Relaxed structures from a DFT study of interstitial H at the coincidence interface of Si-terminated NiSi2(111) with N-terminated TiN(111)

They can include metastable forms and reference structures, such as a clean host or a free molecule. Learned potentials proposed many of the starting structures, and made any amorphous part.

A slab (HN48Ni36Si72Ti36), relaxed in r2SCAN with the first 45 atoms held:
193
Lattice="9.52 3.2978 0 -7.616 6.5957 0 0 0 37.05" pbc="T T F"
Ti 0.306 1.656 12.431
Ti 2.287 3.661 12.417
Ti -0.454 4.377 12.404
Ti -3.348 4.911 12.533
Ti 3.202 8.759 12.548
Ti -2.504 2.222 12.554
Ti 5.094 3.204 12.62
Ti 4.212 5.913 12.556
Ti 1.45 6.527 12.563
Ti -1.447 7.036 12.591
Ti -4.405 7.54 12.559
Ti 0.417 9.352 12.62
N 1.895 2.041 13.598
N -0.888 2.814 13.59
N 1.159 4.834 13.589
N 6.697 3.858 13.659
N -1.688 5.34 13.724
N 0.177 7.631 13.656
N -2.803 8.081 13.655
N 0.099 0.089 13.759
N -3.789 3.319 13.809
N 3.753 4.257 13.755
N -4.71 5.871 13.808
N 3.059 7.093 13.819
Si -4.98 4.329 14.694
Si 1.004 1.163 14.906
Si -1.187 4.036 14.895
Si 2.369 4.491 14.895
Si 6.536 4.207 15.338
Si 0.58 7.601 15.334
Si -3.011 7.752 15.336
Ni -3.132 3.182 15.876
Ni -4.908 6.486 15.88
Ni 2.627 6.594 15.879
Ni 0.74 3.223 16.095
Ni 8.427 3.162 16.114
Ni 4.562 3.312 16.117
Ni -1.251 6.493 16.138
Si -1.142 2.089 16.631
Si 2.664 2.154 16.641
Si 0.696 5.419 16.644
Si -3.08 5.336 16.718
Si 4.481 5.473 16.72
Si -1.163 8.72 16.693
Si 2.723 8.744 16.725
N 1.996 2.124 6.501
N -0.874 2.677 6.5
N -3.728 3.229 6.519
N 6.744 3.774 6.528
N 3.9 4.327 6.516
N 1.041 4.886 6.5
N -1.82 5.434 6.512
N -4.672 5.974 6.518
N 2.944 7.082 6.52
N 0.085 7.636 6.527
N -2.762 8.175 6.526
N 1.986 9.821 6.516
Ti -1.184 1.028 7.331
Ti 3.579 2.681 7.33
Ti 0.72 3.23 7.298
Ti -2.134 3.782 7.318
Ti -4.991 4.329 7.335
Ti 5.485 4.878 7.342
Ti 2.626 5.426 7.323
Ti -0.233 5.98 7.326
Ti -3.09 6.533 7.337
Ti -5.947 7.078 7.322
Ti 1.67 8.173 7.343
Ti -1.183 8.726 7.362
N 0.393 1.575 8.839
N 2.318 3.772 8.839
N -0.547 4.34 8.835
N 5.162 3.218 8.886
N -3.403 4.881 8.879
N -6.265 5.429 8.883
N 7.048 5.429 8.867
N 4.211 5.973 8.883
N 1.366 6.543 8.866
N -1.489 7.083 8.881
N -4.349 7.61 8.866
N 0.394 9.285 8.886
Ti 1.992 2.112 9.978
Ti -0.881 2.685 9.974
Ti 3.898 4.327 10.014
Ti 1.054 4.89 9.973
Ti -1.818 5.434 9.998
Ti -4.673 5.966 10.036
Ti -7.534 6.525 10.014
Ti 5.785 6.53 10.035
Ti 2.951 7.086 10.043
Ti 6.732 3.783 10.066
Ti 0.102 7.642 10.062
Ti -2.767 8.16 10.06
N 0.719 3.228 11.178
N -2.138 3.797 11.239
N 2.64 5.42 11.249
N -5.958 7.066 11.249
N 3.586 2.629 11.268
N -4.992 4.328 11.297
N 8.289 4.347 11.269
N 5.463 4.866 11.301
N -0.192 6.013 11.259
N -3.068 6.52 11.29
N 1.669 8.198 11.301
N -1.183 8.73 11.346
Si -3.106 3.209 18.187
Si -4.941 6.486 18.188
Si 2.65 6.561 18.189
Si 0.737 3.216 18.309
Si 8.411 3.23 18.323
Si 4.514 3.27 18.324
Si -1.186 6.474 18.339
Ni -1.208 2.136 19.044
Ni 2.651 2.069 19.029
Ni 0.773 5.444 19.034
Ni -1.168 8.73 19.018
Ni -3.085 5.377 19.094
Ni 4.52 5.464 19.088
Ni 2.685 8.726 19.098
Si 0.726 1.038 19.812
Si -1.147 4.323 19.809
Si 2.639 4.297 19.786
Si 6.427 4.334 19.812
Si -3.063 7.599 19.806
Si 0.748 7.631 19.794
Si -4.973 4.327 19.869
Si -1.186 2.128 21.381
Si 2.648 2.093 21.363
Si -3.073 5.404 21.402
Si 0.753 5.414 21.36
Si 4.543 5.445 21.393
Si -1.169 8.729 21.363
Si 2.648 8.726 21.404
Ni -1.137 4.325 22.141
Ni 2.65 4.28 22.102
Ni -3.052 7.613 22.13
Ni 0.719 7.614 22.114
Ni 0.717 1.042 22.151
Ni -4.975 4.339 22.202
Ni 6.43 4.33 22.151
Si -3.044 3.229 22.937
Si 4.562 3.215 22.941
Si 8.335 3.229 22.907
Si -1.171 6.496 22.95
Si 2.626 6.493 22.86
Si -4.99 6.563 22.939
Si 0.736 3.22 22.969
Si 2.659 4.286 24.447
Si 0.7 7.577 24.444
Si -4.977 4.355 24.498
Si -3.062 7.626 24.47
Si 0.641 1.083 24.575
Si -1.144 4.252 24.56
Si 6.512 4.368 24.556
Ni 2.61 6.47 25.119
Ni 8.316 3.129 25.167
Ni 4.56 3.211 25.247
Ni -3.087 3.274 25.208
Ni -4.968 6.597 25.225
Ni 0.805 3.268 25.282
Ni -1.194 6.495 25.259
Si 2.648 8.684 25.841
Si 4.541 5.443 25.928
Si -1.185 8.708 26.047
Si 2.652 2.155 26.12
Si -3.118 5.442 26.073
Si 0.723 5.437 26.052
Ni -1.145 2.065 26.568
Si -3.022 3.23 27.525
Si 8.326 3.166 27.492
Si 2.573 6.459 27.483
Si 0.662 3.206 27.628
Si 4.496 3.274 27.595
Si -5.042 6.605 27.605
Si -1.197 6.566 27.607
Ni 2.658 8.581 28.018
Ni 4.535 5.526 28.133
Ni 0.668 5.446 28.366
Ni -3.135 5.458 28.376
Ni -1.221 8.789 28.362
Ni 0.484 1.05 28.507
Ni 2.653 2.233 28.5
Si -1.335 2.138 29.058
Si -3.041 7.627 29.072
Si 0.766 7.722 29.117
Si -1.235 4.496 29.181
Si 2.647 4.492 29.157
Si -5.023 4.361 29.273
Si 6.114 4.314 29.374
H 3.336 1.724 29.926
Si 2.557 9.022 30.239
Si 4.352 5.484 30.549
Si 0.952 1.562 30.597

A slab (HN48Ni36Si72Ti36), relaxed in r2SCAN with the first 45 atoms held:
193
Lattice="9.52 3.2978 0 -7.616 6.5957 0 0 0 37.05" pbc="T T F"
Ti 0.306 1.656 12.431
Ti 2.287 3.661 12.417
Ti -0.454 4.377 12.404
Ti -3.348 4.911 12.533
Ti 3.202 8.759 12.548
Ti -2.504 2.222 12.554
Ti 5.094 3.204 12.62
Ti 4.212 5.913 12.556
Ti 1.45 6.527 12.563
Ti -1.447 7.036 12.591
Ti -4.405 7.54 12.559
Ti 0.417 9.352 12.62
N 1.895 2.041 13.598
N -0.888 2.814 13.59
N 1.159 4.834 13.589
N 6.697 3.858 13.659
N -1.688 5.34 13.724
N 0.177 7.631 13.656
N -2.803 8.081 13.655
N 0.099 0.089 13.759
N -3.789 3.319 13.809
N 3.753 4.257 13.755
N -4.71 5.871 13.808
N 3.059 7.093 13.819
Si -4.98 4.329 14.694
Si 1.004 1.163 14.906
Si -1.187 4.036 14.895
Si 2.369 4.491 14.895
Si 6.536 4.207 15.338
Si 0.58 7.601 15.334
Si -3.011 7.752 15.336
Ni -3.132 3.182 15.876
Ni -4.908 6.486 15.88
Ni 2.627 6.594 15.879
Ni 0.74 3.223 16.095
Ni 8.427 3.162 16.114
Ni 4.562 3.312 16.117
Ni -1.251 6.493 16.138
Si -1.142 2.089 16.631
Si 2.664 2.154 16.641
Si 0.696 5.419 16.644
Si -3.08 5.336 16.718
Si 4.481 5.473 16.72
Si -1.163 8.72 16.693
Si 2.723 8.744 16.725
N 1.996 2.124 6.501
N -0.874 2.677 6.5
N -3.728 3.229 6.519
N 6.744 3.774 6.528
N 3.9 4.328 6.516
N 1.041 4.886 6.5
N -1.82 5.434 6.512
N -4.672 5.974 6.518
N 2.944 7.082 6.52
N 0.085 7.636 6.527
N -2.762 8.175 6.526
N 1.986 9.821 6.516
Ti -1.184 1.028 7.331
Ti 3.579 2.681 7.33
Ti 0.72 3.23 7.298
Ti -2.134 3.782 7.318
Ti -4.991 4.329 7.335
Ti 5.485 4.878 7.342
Ti 2.627 5.426 7.323
Ti -0.233 5.98 7.326
Ti -3.09 6.533 7.337
Ti -5.947 7.078 7.322
Ti 1.67 8.173 7.343
Ti -1.183 8.726 7.362
N 0.393 1.575 8.839
N 2.318 3.772 8.839
N -0.547 4.34 8.835
N 5.162 3.218 8.886
N -3.403 4.881 8.879
N -6.265 5.43 8.883
N 7.048 5.429 8.867
N 4.211 5.973 8.883
N 1.366 6.543 8.866
N -1.489 7.083 8.881
N -4.349 7.61 8.866
N 0.394 9.285 8.886
Ti 1.992 2.111 9.978
Ti -0.881 2.685 9.974
Ti 3.898 4.327 10.013
Ti 1.054 4.89 9.973
Ti -1.818 5.434 9.998
Ti -4.674 5.966 10.036
Ti -7.534 6.525 10.014
Ti 5.785 6.53 10.035
Ti 2.951 7.086 10.043
Ti 6.732 3.783 10.067
Ti 0.103 7.642 10.062
Ti -2.766 8.16 10.06
N 0.719 3.228 11.178
N -2.138 3.797 11.239
N 2.64 5.42 11.249
N -5.958 7.066 11.249
N 3.586 2.629 11.268
N -4.992 4.328 11.297
N 8.289 4.347 11.269
N 5.463 4.866 11.301
N -0.192 6.013 11.258
N -3.068 6.52 11.29
N 1.669 8.198 11.3
N -1.183 8.729 11.346
Si -3.104 3.208 18.186
Si -4.945 6.487 18.189
Si 2.651 6.559 18.19
Si 0.746 3.22 18.309
Si 8.412 3.231 18.323
Si 4.516 3.267 18.324
Si -1.186 6.473 18.338
Ni -1.197 2.145 19.039
Ni 2.654 2.069 19.043
Ni 0.773 5.447 19.041
Ni -1.164 8.725 19.02
Ni -3.091 5.377 19.086
Ni 4.523 5.46 19.084
Ni 2.682 8.723 19.101
Si 0.727 1.036 19.815
Si -1.152 4.33 19.809
Si 2.64 4.3 19.786
Si 6.438 4.334 19.797
Si -3.058 7.595 19.808
Si 0.749 7.631 19.811
Si -4.974 4.322 19.864
Si -1.168 2.143 21.377
Si 2.649 2.092 21.376
Si -3.085 5.407 21.394
Si 0.751 5.421 21.37
Si 4.552 5.438 21.388
Si -1.16 8.728 21.365
Si 2.645 8.721 21.409
Ni -1.154 4.348 22.141
Ni 2.653 4.286 22.101
Ni 6.463 4.337 22.117
Ni -3.046 7.608 22.134
Ni 0.72 7.618 22.144
Ni 0.718 1.033 22.157
Ni -4.979 4.323 22.193
Si -3.046 3.223 22.932
Si 0.725 3.227 22.932
Si 4.587 3.226 22.893
Si 8.34 3.229 22.942
Si -4.984 6.545 22.921
Si 2.627 6.496 22.88
Si -1.168 6.505 22.988
Si 2.661 4.294 24.441
Si -4.989 4.345 24.494
Si 6.544 4.378 24.531
Si -3.054 7.623 24.477
Si 0.71 7.583 24.486
Si 0.632 1.085 24.59
Si -1.172 4.288 24.564
Ni 2.616 6.468 25.148
Ni 8.327 3.138 25.222
Ni 4.617 3.231 25.161
Ni -3.105 3.27 25.199
Ni 0.765 3.286 25.21
Ni -4.977 6.572 25.2
Ni -1.194 6.527 25.323
Si 2.67 2.175 25.925
Si 2.655 8.683 25.882
Si 4.544 5.422 25.95
Si -3.119 5.432 26.071
Si 0.721 5.424 26.076
Si -1.166 8.731 26.112
Ni -1.147 2.079 26.549
Si -3.017 3.209 27.518
Si 4.579 3.248 27.5
Si 2.597 6.425 27.528
Si 0.67 3.166 27.579
Si 8.428 3.202 27.581
Si -5.02 6.593 27.604
Si -1.205 6.57 27.713
Ni 2.708 2.256 28.128
Ni 2.696 8.56 28.064
Ni 4.54 5.421 28.178
Ni -3.131 5.406 28.355
Ni 0.692 5.391 28.384
Ni -1.19 8.783 28.472
Ni 0.713 1.009 28.835
Si -1.238 2.057 28.991
Si 0.823 7.642 29.143
Si -1.227 4.429 29.155
Si -3.196 7.601 29.165
Si 2.617 4.348 29.26
Si 4.497 7.613 29.27
Si 6.163 4.395 29.415
H 6.205 2.809 29.939
Si 2.575 9.021 30.311
Si 2.39 1.879 30.366
Si 4.351 5.486 30.583

A slab (HN48Ni36Si72Ti36), relaxed in r2SCAN with the first 45 atoms held:
193
Lattice="9.52 3.2978 0 -7.616 6.5957 0 0 0 37.05" pbc="T T F"
Ti 0.306 1.656 12.431
Ti 2.287 3.661 12.417
Ti -0.454 4.377 12.404
Ti -3.348 4.911 12.533
Ti 3.202 8.759 12.548
Ti -2.504 2.222 12.554
Ti 5.094 3.204 12.62
Ti 4.212 5.913 12.556
Ti 1.45 6.527 12.563
Ti -1.447 7.036 12.591
Ti -4.405 7.54 12.559
Ti 0.417 9.352 12.62
N 1.895 2.041 13.598
N -0.888 2.814 13.59
N 1.159 4.834 13.589
N 6.697 3.858 13.659
N -1.688 5.34 13.724
N 0.177 7.631 13.656
N -2.803 8.081 13.655
N 0.099 0.089 13.759
N -3.789 3.319 13.809
N 3.753 4.257 13.755
N -4.71 5.871 13.808
N 3.059 7.093 13.819
Si -4.98 4.329 14.694
Si 1.004 1.163 14.906
Si -1.187 4.036 14.895
Si 2.369 4.491 14.895
Si 6.536 4.207 15.338
Si 0.58 7.601 15.334
Si -3.011 7.752 15.336
Ni -3.132 3.182 15.876
Ni -4.908 6.486 15.88
Ni 2.627 6.594 15.879
Ni 0.74 3.223 16.095
Ni 8.427 3.162 16.114
Ni 4.562 3.312 16.117
Ni -1.251 6.493 16.138
Si -1.142 2.089 16.631
Si 2.664 2.154 16.641
Si 0.696 5.419 16.644
Si -3.08 5.336 16.718
Si 4.481 5.473 16.72
Si -1.163 8.72 16.693
Si 2.723 8.744 16.725
N 1.996 2.124 6.501
N -0.874 2.677 6.5
N -3.728 3.229 6.519
N 6.744 3.775 6.528
N 3.9 4.328 6.516
N 1.041 4.886 6.5
N -1.82 5.434 6.512
N -4.672 5.974 6.518
N 2.944 7.082 6.52
N 0.085 7.636 6.526
N -2.762 8.175 6.526
N 1.986 9.821 6.516
Ti -1.184 1.029 7.331
Ti 3.579 2.681 7.33
Ti 0.721 3.23 7.297
Ti -2.134 3.782 7.318
Ti -4.991 4.33 7.335
Ti 5.485 4.878 7.342
Ti 2.627 5.426 7.323
Ti -0.233 5.98 7.326
Ti -3.09 6.533 7.337
Ti -5.946 7.078 7.322
Ti 1.67 8.173 7.342
Ti -1.183 8.726 7.362
N 0.393 1.575 8.839
N 2.318 3.772 8.839
N -0.547 4.34 8.835
N 5.162 3.218 8.886
N -3.403 4.881 8.879
N -6.265 5.43 8.883
N 7.048 5.429 8.867
N 4.211 5.973 8.883
N 1.366 6.543 8.866
N -1.489 7.083 8.881
N -4.348 7.61 8.865
N 0.394 9.285 8.886
Ti 1.992 2.111 9.978
Ti -0.881 2.685 9.974
Ti 3.898 4.327 10.013
Ti 1.054 4.89 9.973
Ti -1.817 5.434 9.998
Ti -4.673 5.966 10.036
Ti -7.534 6.525 10.014
Ti 5.785 6.53 10.035
Ti 2.952 7.086 10.043
Ti 6.732 3.783 10.067
Ti 0.102 7.642 10.062
Ti -2.766 8.16 10.06
N 0.719 3.228 11.178
N -2.138 3.798 11.239
N 2.64 5.42 11.249
N -5.958 7.066 11.249
N 3.586 2.629 11.268
N -4.992 4.328 11.297
N 8.289 4.347 11.269
N 5.463 4.866 11.301
N -0.192 6.013 11.258
N -3.068 6.52 11.29
N 1.669 8.198 11.3
N -1.183 8.729 11.346
Si -3.103 3.209 18.186
Si -4.944 6.488 18.189
Si 2.651 6.56 18.191
Si 0.746 3.223 18.308
Si 8.414 3.231 18.323
Si 4.516 3.269 18.324
Si -1.187 6.476 18.339
Ni -1.196 2.144 19.036
Ni 2.653 2.072 19.039
Ni 0.77 5.451 19.042
Ni -1.164 8.731 19.023
Ni -3.09 5.378 19.085
Ni 4.523 5.461 19.084
Ni 2.684 8.723 19.103
Si 0.728 1.037 19.813
Si -1.152 4.329 19.807
Si 2.638 4.303 19.784
Si 6.439 4.341 19.802
Si -3.059 7.597 19.804
Si 0.748 7.635 19.814
Si -4.973 4.323 19.866
Si -1.166 2.142 21.375
Si 2.649 2.096 21.371
Si -3.083 5.406 21.394
Si 0.745 5.426 21.371
Si 4.55 5.441 21.389
Si -1.161 8.737 21.368
Si 2.647 8.722 21.412
Ni -1.156 4.34 22.138
Ni 2.647 4.291 22.096
Ni 6.462 4.35 22.128
Ni -3.046 7.61 22.128
Ni 0.716 7.625 22.148
Ni 0.724 1.035 22.152
Ni -4.975 4.323 22.196
Si 0.723 3.227 22.935
Si 4.582 3.23 22.88
Si 8.342 3.24 22.942
Si -4.981 6.546 22.92
Si 2.626 6.5 22.877
Si -3.046 3.233 22.958
Si -1.17 6.501 22.976
Si 2.659 4.3 24.437
Si -4.987 4.345 24.498
Si 6.544 4.392 24.542
Si -3.051 7.625 24.468
Si 0.701 7.594 24.49
Si 0.647 1.083 24.58
Si -1.169 4.276 24.564
Ni 4.614 3.236 25.14
Ni 2.608 6.479 25.142
Ni 8.333 3.158 25.224
Ni -3.107 3.285 25.244
Ni 0.771 3.28 25.217
Ni -4.97 6.569 25.197
Ni -1.201 6.51 25.3
Si 2.68 2.172 25.923
Si 4.532 5.425 25.942
Si 2.656 8.69 25.888
Si -3.12 5.449 26.111
Si 0.722 5.425 26.067
Si -1.166 8.722 26.078
Ni -1.144 2.093 26.599
Si 4.595 3.264 27.484
Si 2.599 6.442 27.518
Si -3.03 3.198 27.575
Si 0.702 3.152 27.584
Si 8.422 3.201 27.587
Si -5.014 6.591 27.584
Si -1.188 6.572 27.674
Ni 2.747 2.214 28.13
Ni 2.697 8.574 28.072
Ni 4.525 5.426 28.163
Ni -3.125 5.425 28.444
Ni 0.714 5.396 28.371
Ni -1.174 8.758 28.407
Ni 0.705 1.024 28.834
Si -1.249 2.038 29.047
Si -1.171 4.385 29.084
Si 0.81 7.658 29.145
Si 4.475 7.559 29.24
Si -3.124 7.772 29.248
Si 2.614 4.339 29.271
Si 6.157 4.27 29.379
H -3.199 6.194 29.845
Si 2.584 9.023 30.314
Si 2.351 1.99 30.371
Si 4.388 5.421 30.564

A slab (HN48Ni36Si72Ti36), relaxed in r2SCAN with the first 45 atoms held:
193
Lattice="9.52 3.2978 0 -7.616 6.5957 0 0 0 37.05" pbc="T T F"
Ti 0.306 1.656 12.431
Ti 2.287 3.661 12.417
Ti -0.454 4.377 12.404
Ti -3.348 4.911 12.533
Ti 3.202 8.759 12.548
Ti -2.504 2.222 12.554
Ti 5.094 3.204 12.62
Ti 4.212 5.913 12.556
Ti 1.45 6.527 12.563
Ti -1.447 7.036 12.591
Ti -4.405 7.54 12.559
Ti 0.417 9.352 12.62
N 1.895 2.041 13.598
N -0.888 2.814 13.59
N 1.159 4.834 13.589
N 6.697 3.858 13.659
N -1.688 5.34 13.724
N 0.177 7.631 13.656
N -2.803 8.081 13.655
N 0.099 0.089 13.759
N -3.789 3.319 13.809
N 3.753 4.257 13.755
N -4.71 5.871 13.808
N 3.059 7.093 13.819
Si -4.98 4.329 14.694
Si 1.004 1.163 14.906
Si -1.187 4.036 14.895
Si 2.369 4.491 14.895
Si 6.536 4.207 15.338
Si 0.58 7.601 15.334
Si -3.011 7.752 15.336
Ni -3.132 3.182 15.876
Ni -4.908 6.486 15.88
Ni 2.627 6.594 15.879
Ni 0.74 3.223 16.095
Ni 8.427 3.162 16.114
Ni 4.562 3.312 16.117
Ni -1.251 6.493 16.138
Si -1.142 2.089 16.631
Si 2.664 2.154 16.641
Si 0.696 5.419 16.644
Si -3.08 5.336 16.718
Si 4.481 5.473 16.72
Si -1.163 8.72 16.693
Si 2.723 8.744 16.725
N 1.996 2.124 6.501
N -0.874 2.677 6.501
N -3.728 3.228 6.519
N 6.744 3.774 6.528
N 3.9 4.327 6.516
N 1.041 4.886 6.5
N -1.82 5.434 6.512
N -4.672 5.974 6.519
N 2.944 7.082 6.52
N 0.085 7.636 6.527
N -2.762 8.175 6.526
N 1.986 9.821 6.516
Ti -1.184 1.028 7.331
Ti 3.579 2.681 7.33
Ti 0.721 3.23 7.298
Ti -2.134 3.782 7.319
Ti -4.991 4.329 7.335
Ti 5.485 4.878 7.343
Ti 2.627 5.426 7.323
Ti -0.233 5.98 7.326
Ti -3.09 6.533 7.337
Ti -5.947 7.077 7.322
Ti 1.67 8.173 7.343
Ti -1.183 8.726 7.362
N 0.393 1.575 8.839
N 2.318 3.772 8.839
N -0.547 4.34 8.835
N 5.162 3.218 8.886
N -3.403 4.881 8.879
N -6.265 5.429 8.884
N 7.048 5.429 8.867
N 4.211 5.973 8.883
N 1.366 6.543 8.866
N -1.489 7.083 8.881
N -4.349 7.61 8.866
N 0.394 9.285 8.886
Ti 1.992 2.111 9.978
Ti -0.881 2.685 9.974
Ti 3.898 4.327 10.014
Ti 1.054 4.89 9.973
Ti -1.818 5.434 9.998
Ti -4.673 5.966 10.036
Ti -7.534 6.525 10.014
Ti 5.785 6.53 10.035
Ti 2.951 7.086 10.043
Ti 6.732 3.783 10.067
Ti 0.102 7.642 10.062
Ti -2.767 8.159 10.06
N 0.719 3.228 11.178
N -2.138 3.797 11.239
N 2.64 5.419 11.249
N -5.958 7.066 11.249
N 3.586 2.629 11.268
N -4.992 4.328 11.297
N 8.289 4.347 11.269
N 5.463 4.866 11.301
N -0.192 6.013 11.259
N -3.068 6.52 11.29
N 1.669 8.198 11.301
N -1.183 8.729 11.346
Si -3.102 3.206 18.187
Si -4.94 6.486 18.188
Si 2.655 6.559 18.191
Si 0.744 3.216 18.309
Si 8.415 3.226 18.323
Si 4.517 3.266 18.324
Si -1.182 6.471 18.339
Ni -1.199 2.136 19.039
Ni 2.653 2.068 19.039
Ni 0.779 5.444 19.037
Ni -1.163 8.724 19.018
Ni -3.086 5.375 19.087
Ni 4.526 5.458 19.088
Ni 2.689 8.723 19.1
Si 0.729 1.034 19.817
Si -1.145 4.323 19.801
Si 2.644 4.297 19.789
Si 6.437 4.33 19.806
Si -3.058 7.595 19.805
Si 0.753 7.63 19.802
Si -4.969 4.321 19.866
Si -1.172 2.13 21.378
Si 2.651 2.091 21.373
Si -3.075 5.404 21.396
Si 0.759 5.416 21.365
Si 4.554 5.435 21.393
Si -1.158 8.724 21.364
Si 2.654 8.722 21.408
Ni -1.14 4.334 22.124
Ni 2.659 4.281 22.106
Ni 6.454 4.325 22.136
Ni -3.044 7.608 22.128
Ni 0.73 7.616 22.126
Ni 0.719 1.035 22.161
Ni -4.969 4.325 22.197
Si -3.034 3.221 22.928
Si 0.734 3.224 22.95
Si 4.581 3.215 22.921
Si 8.343 3.223 22.939
Si -4.982 6.55 22.925
Si 2.632 6.494 22.874
Si -1.161 6.498 22.955
Si -4.972 4.343 24.496
Si -1.15 4.273 24.539
Si 2.668 4.287 24.453
Si 6.534 4.354 24.546
Si -3.048 7.62 24.472
Si 0.716 7.579 24.465
Si 0.637 1.083 24.597
Ni 2.624 6.471 25.138
Ni 8.327 3.123 25.217
Ni 4.596 3.208 25.211
Ni -3.076 3.258 25.193
Ni 0.783 3.285 25.241
Ni -4.964 6.579 25.2
Ni -1.183 6.503 25.265
Si 4.557 5.424 25.922
Si 2.663 8.681 25.886
Si 2.658 2.167 26.014
Si -3.102 5.426 26.047
Si 0.724 5.438 26.07
Si -1.174 8.699 26.098
Ni -1.109 2.045 26.567
Si -2.994 3.196 27.515
Si 2.598 6.456 27.506
Si 0.659 3.2 27.612
Si 4.549 3.248 27.576
Si 8.384 3.184 27.57
Si -5.012 6.6 27.562
Si -1.208 6.57 27.647
Ni 4.556 5.482 28.124
Ni 2.689 8.575 28.079
Ni 2.672 2.269 28.282
Ni -3.118 5.413 28.321
Ni 0.687 5.438 28.38
Ni -1.204 8.761 28.425
Ni 0.594 1.047 28.675
Si -1.298 2.101 29.017
Si 2.67 4.437 29.126
Si 0.796 7.699 29.138
Si -1.228 4.468 29.153
Si -3.182 7.587 29.204
Si 4.542 7.6 29.239
Si 6.138 4.293 29.372
Si 2.234 1.227 30.316
Si 2.731 9.093 30.305
Si 4.37 5.45 30.539
H 2.145 2.004 31.584
